Within r2SCAN ΔSCF, a Zn atom (neighbours O at 1.93, 1.97, 2.07 and 2.13 Å; nearest metal Ga at 2.91 Å) in amorphous InGaZnO4 (cooled at 3 K/ps) (defect-free, quenched sample 1) (remark: not checked against measurements; a learned potential made the glass) is found to have a Zn 2p BE shift vs. mean Zn BE of the defect-free film of 0.33 eV.